Ge(111):H, one H on each top Ge atom, after substituting Cl for 2.4 H per nm², reaction H(surface) + 1/2 Cl2(g) → Cl(surface) + 1/2 H2(g), surface unit cell of 1.25 nm² / RPBE//r2SCAN+rVV10 (remark: r2SCAN+rVV10 missed its lab check on metals) / average ΔE of reaction over the coverage range from zero to the present coverage -1.46 eV
monoclinic HfO$_2$ (P2$_1$/c, #14), Y$_{\mathrm{Hf}}$-Nb$_{\mathrm{Hf}}$, charge -1, spin 1/2, about C1 symmetry, nucleus: O with 1 Nb at 2.02 Å and 2 Hf at 2.07 to 2.12 Å, 2.02 Å from the atom with the most spin / r2SCAN on HSE06 geometries / net unpaired spin inside the atomic Voronoi polyhedron 0.032 electrons
AlAs(110), otherwise clean, reaction PH2* → PH* + H* (decomposition of an adsorbed fragment; the group's H moves to a surface Al atom that is two bonds from its site, and its P atom bonds to a surface As atom that is three or more bonds from its site) at two bonded surface atoms (Al-PH2 and As-H), 1.36 nm² surface cell / RPBE//r2SCAN+rVV10 (remark: r2SCAN+rVV10 missed its lab check on barriers; a lower path may exist) / activation energy 1.69 eV / reverse barrier 0.91 eV
the gas-phase oxidative addition Pt(CH3)2(CO)2 + SiH2Cl2 → Pt(SiH2Cl)(CH3)2Cl(CO)2 / transition-state theory with Eckart tunneling on r2SCAN-D4//ωB97X-D3(BJ) (remark: the same calculation in ωB97M-V missed its lab check on rates; part of the path wasn't followed, so the barrier may be higher; may be far slower at low pressure) / log10 k at 100 °C (high-pressure limit, k in cm³ molecule⁻¹ s⁻¹) -36.6 / log10 k at 200 °C (high-pressure limit, k in cm³ molecule⁻¹ s⁻¹) -32.1 / log10 k at 300 °C (high-pressure limit, k in cm³ molecule⁻¹ s⁻¹) -29.2 / log10 k at 400 °C (high-pressure limit, k in cm³ molecule⁻¹ s⁻¹) -27.1
the reaction Ir(CH2CH)(C2H4)* → Ir(CH2CH)* + C2H4* on Ir(100) / harmonic transition-state theory on RPBE//rev-vdW-DF2 (remark: the saddle is mainly another motion than the bond's breaking) / log10 k$_f$(200 °C) in s⁻¹ 2.2 / log10 k$_f$(300 °C) in s⁻¹ 3.9 / log10 k$_f$(400 °C) in s⁻¹ 5.1 / 300 °C reverse rate constant per site at unit coverages, log10(k/s⁻¹) 7.4
hydroxylated w-ZnO(0001) with a bridging OH coverage of 5.6 nm⁻², N atom (in C6H16NSi; bonded to 2 C and Si) of reacted SiH3(NiPr2) (split into C6H16NSi (on O) and H (on Zn)), at a coverage of 0.92/nm² / r2SCAN on r2SCAN+rVV10 geometries (remark: the slab has an unscreened polarization field; other products may be lower) / ground-state Bader charge of N -1.54 e / final-state Bader charge of N, including the core-hole charge -1.33 e / ΔN$_{Bader}$ of the adsorbate (core-hole state minus ground state, overestimates charge transfer) 0.15
Rh interstitial in a-GeO$_2$, q = 0, mean over supercells / DFT (r2SCAN) (remark: not checked against measurements; a learned potential made the glass) / energy barrier to migrate 10 Å from the most stable site 1.64 eV
Pbca HfO$_2$ doped with 3.12% Sr on the cation sublattice, with 1.56% charge-compensating plus 3.12% uncompensated vacancies on the O sublattice, 0 GPa, Hf$_{31}$SrO$_{61}$ quasirandom supercell, single configuration / r2SCAN+rVV10 (remark: not checked against measurements) / pseudocubic lattice parameter, shortest axis 5.000 Å / middle pseudocubic lattice parameter 5.057 Å / length of the longest pseudocubic cell edge 5.234 Å